When tetragonal Gd2BiO2(001) deposited on cubic NaCl(100) is calculated with r²SCAN+rVV10, the shortest interfacial contact distance is 3.08 Å and the interface dipole barrier is 2.29 eV. We ran r²SCAN+rVV10 with HSE06 band edges on the trigonal SrSb2O6(10-12)/cubic In2O3(100) interface and found that its valence band offset Ev(film) − Ev(substrate) is -0.507 eV and its conduction band offset Ec(film) − Ec(substrate) is 1.75 eV. We ran r²SCAN+rVV10 on cubic Cu(110) deposited on cubic BaZrO3(100), fit 3 (remark: this method failed a lab check: work of separation) and found that its ideal work of separation (W_sep) is 1.30 J/m^2. When cubic SrO(100) deposited on trigonal Tm2O2S(01-11) is calculated with r²SCAN+rVV10, the ideal work of separation (W_sep) is 0.912 J/m^2, the shortest interfacial contact distance is 2.33 Å and the interface dipole barrier is -1.62 eV. We ran r²SCAN+rVV10 with HSE06 band edges on the cubic CaF2(111)/tetragonal Bi2O2Se(112) interface, fit 2 and found that its valence band offset Ev(film) − Ev(substrate) is -4.63 eV and its conduction band offset Ec(film) − Ec(substrate) is 3.91 eV. When Fm-3m Cu(100) on P63mc AlN(10-10), fit 2 is calculated with r²SCAN+rVV10, the shortest interfacial contact distance is 1.99 Å and the interface dipole barrier is 0.336 eV. We ran r²SCAN+rVV10 with HSE06 band edges on P-6m2 WN(10-10) on P63mc AlN(10-10) (remark: this method failed a lab check: a barrier's change between two metals on one substrate) and found that its n-type barrier height is 3.29 eV and its p-type barrier height is 2.36 eV. We ran r²SCAN+rVV10 on cubic Au(111) deposited on hexagonal MgTe(10-10) (remark: this method failed a lab check: work of separation) and found that its ideal work of separation (W_sep) is 0.969 J/m^2. We ran r²SCAN+rVV10 on orthorhombic TiB(001) deposited on cubic AlSb(100) and found that its shortest interfacial contact distance is 2.19 Å and its interface dipole barrier is -0.346 eV. We ran r²SCAN+rVV10 on the Cr(110)–baddeleyite-type HfO2(−111) interface and found that its metal–substrate distance is 1.36 Å. When orthorhombic DyCl3(001) deposited on orthorhombic Al2TiO5(023) is calculated with r²SCAN+rVV10, the ideal work of separation (W_sep) is 0.284 J/m^2, the shortest interfacial contact distance is 2.48 Å and the interface dipole barrier is 0.780 eV. We ran HSE06 with spin–orbit coupling on In0.4375Ga0.5625As/In0.4375Al0.5625As on GaAs(001) and found that its conduction band offset Ec(second layer) − Ec(first layer) is 0.566 eV, its valence band offset Ev(first layer) − Ev(second layer) is 0.318 eV, its theoretical bandgap of the first layer is 0.784 eV and its theoretical bandgap of the second layer is 1.67 eV. We ran r²SCAN+rVV10 with HSE06 band edges on a hexagonal Nb3Te4(11-20)/trigonal SnS2(0001) Schottky contact (remark: this method failed a lab check: a barrier's change between two metals on one substrate) and found that its n-type barrier height is 0.437 eV and its p-type barrier height is 1.85 eV. We ran r²SCAN+rVV10 on cubic Na2O(111) deposited on trigonal CaMg2N2(10-11), fit 2 and found that its ideal work of separation (W_sep) is 0.945 J/m^2, its shortest interfacial contact distance is 1.99 Å and its interface dipole barrier is -1.53 eV. When hexagonal TaS2(0001) deposited on orthorhombic Hf3AlN(010), fit 2 is calculated with r²SCAN+rVV10, the ideal work of separation (W_sep) is 3.42 J/m^2, the shortest interfacial contact distance is 2.42 Å and the Φ(film) − Φ(substrate) is 1.83 eV. When P4/mmm Ba2Nb5O9(001) on Pm-3m BaSnO3(100) is calculated with r²SCAN+rVV10 (remark: this method failed a lab check: work of separation), the ideal work of separation (W_sep) is 2.94 J/m^2.